r2SCAN meta-GGA run on LaIr2B2C (I4/mmm), (100) surface, 5.8 Å film finished: calculated band gap Eg = 0.00 eV
r2SCAN meta-GGA run on (100)-oriented TiRh2Al surface (I4/mmm), film thickness 6.2 Å finished: DOS near EF (about ±0.2 eV) = 0.893 states/eV per atom
r2SCAN meta-GGA run on SnPtS2Se2 (C2), Ga_{Sn}, 12.5% Ga-doped finished: calculated electronic gap between occupied and empty levels = 0.000 eV
r2SCAN meta-GGA run on WPdNi2Ge2 (P4mm), B_{i}^{0}, calculated in a cell of 24 atoms finished: maximum host-atom displacement = 0.308 Å
GGA-PBEsol run on Fe2Co3Ir7 (Cmmm) finished: calculated band gap Eg = 0.00 eV
HSE06 hybrid DFT run on Ta3Al2 (P4/mbm), (100) surface, 17.3 Å film finished: calculated band gap Eg = 0.00 eV
GGA-PBEsol run on Hf5NbRu6 (Immm) finished: DOS near EF (about ±0.4 eV) = 0.545 states/eV per atom
DFT-LDA run on Ca2Ag (Pnma), neutral Ca interstitial, 24-atom cell, Ca-rich (remark: doubtful: it includes the strain energy of another functional's geometry) finished: energy of formation = 1.09 eV